Crystal  System  Functional  Remark  s contribution to the local spin moment in the PAW sphere [electrons]  p component of the local spin magnetization in the PAW sphere [electrons]
amorphous InGaZnO4 of low density (4.75 g/cm³)  O atom (neighbours Zn at 1.97 Å (which has 3 O), Zn at 2.06 Å (4 O), In at 2.13 Å (5 O), In at 2.28 Å (5 O); 5.88 Å from the defect) at an O vacancy (charge +1; the missing O was bonded to 2 In, 1 Ga and 1 Zn; nearest metals Ga at 1.9 Å, Zn at 2.4 Å, In at 2.7 Å, In at 2.8 Å and Zn at 3.4 Å)  r²SCAN  a learned potential made the glass; this form is never the stable one in HSE06  0.006  0.077